A Zn atom (bonded to 4 O at 1.92 to 2.12 Å) in amorphous Ga-Zn oxide (Ga:Zn = 1:2) (defect-free, quenched sample 6) was studied in LAK on r2SCAN geometries (remark: such values missed their lab check; a learned potential made the glass), where its ⁶⁷Zn NQCC (C_Q) equals 27.8 MHz.
Within r2SCAN with semicore states, a Zn atom (bonded to 4 O at 1.92 to 2.09 Å) in amorphous In-Zn oxide (In:Zn = 1:5) (defect-free, quenched sample 3) (remark: such values missed their lab check; a learned potential made the glass) is found to have a ⁶⁷Zn NQCC (C_Q) of -20.1 MHz.
Within r2SCAN with semicore states, a Zn atom (bonded to 5 O at 1.95 to 2.45 Å) in amorphous oxide of Ga and Zn in the atomic ratio 2:1 (pristine, quenched model 6) (remark: such values missed their lab check; a learned potential made the glass) is found to have a ⁶⁷Zn NQCC (C_Q) of 26.4 MHz.
Within LAK on r2SCAN geometries, a Zn atom (bonded to 4 O at 1.94 to 1.99 Å) in amorphous In-Zn oxide (In:Zn = 2:1) (defect-free, quenched sample 3) (remark: such values missed their lab check; a learned potential made the glass) is found to have a ⁶⁷Zn NQCC (C_Q) of -8.8 MHz.
A Zn atom (bonded to 4 O at 1.94 to 2.14 Å) (the lower in coupling of 2 such) in amorphous 1:1:2 indium-gallium-zinc oxide (pristine, quenched model 7) was studied in r2SCAN with semicore states (remark: such values missed their lab check; a learned potential made the glass), where its ⁶⁷Zn NQCC (C_Q) equals -23.2 MHz.
Within r2SCAN with semicore states, a Zn atom (bonded to 4 O at 1.97 to 2.07 Å) in amorphous 1:4:1 indium-gallium-zinc oxide (pristine, quenched model 3) (remark: such values missed their lab check; a learned potential made the glass) is found to have a ⁶⁷Zn NQCC (C_Q) of -11.9 MHz.
Within LAK on r2SCAN geometries, a Zn atom (bonded to 4 O at 1.93 to 2.07 Å) in amorphous 3:1:1 indium-gallium-zinc oxide (pristine, quenched model 5) (remark: such values missed their lab check; a learned potential made the glass) is found to have a ⁶⁷Zn NQCC (C_Q) of -18.7 MHz.
A Zn atom (bonded to 4 O; 2.44 Å from the defect) (the higher in coupling of 2 such) at interstitial H (charge +1; as a hydroxyl; nearest metals Zn at 2.4 Å, Zn at 2.4 Å, Zn at 2.5 Å, Zn at 2.6 Å and Zn at 2.8 Å) in amorphous oxide of Ga and Zn in the atomic ratio 1:5 was studied in LAK on r2SCAN geometries (remark: such values missed their lab check; a learned potential made the glass; includes a lasting rearrangement of the glass), where its ⁶⁷Zn NQCC (C_Q) equals 22.4 MHz.